First-principles data

r2SCAN+D3(BJ)-ATM gives a Rb substitutional on K (site 2 of 3) in K3WO3F3 (R3, #146) (1 in 12) an energy of substitution of 0.25 eV.
MACE-MPA-0 (machine-learned potential) gives a vanadium dopant on a tantalum site in rhombohedral Ta-Nb-W-Mo compound TaNb₃W₃Mo (R3m) (substituted fraction x = 1/4) an energy of substitution of 0.14 eV.
r2SCAN gives La substituting for Y in Y6MoO12 (R-3) (1 in 12) an energy of substitution of 0.65 eV.
PET-OMat-S (machine-learned potential) gives Cd substituting for Ag (10-fold site) in SrAuAg2 (R3m) (1 in 16) an energy of substitution of -0.09 eV.
r2SCAN gives the point defect As_Si in cubic Sc₄Si₃ (scandium silicide) (I-43d) (substituted fraction x = 1/12) an energy of substitution of -1.46 eV.
HSE06 gives Ge substituting for Si (next to 6 Ni, 1 Ru and 6 Si) in RuNi3Si4 (R3) (1 in 16) an energy of substitution of 0.66 eV.
PBEsol gives the point defect Cu_Mn in cubic Mn-Ir-Ga compound MnIr₂Ga (Fm-3m) (substituted fraction x = 1/8) an energy of substitution of 0.62 eV.
r2SCAN predicts that the point defect Ag_Ir in tetragonal Ti-Ir-Al compound TiIrAl₅ (P4/mmm) (substituted fraction x = 1/4) (remark: doubtful) has an energy of substitution of 3.34 eV.